First-principles data

PBE run on trigonal titanium chromium aluminum carbide (TiCrAlC) (No. 164), -2% (0001) biaxial strain finished: out-of-plane strain normal to (0001) = 1.306 %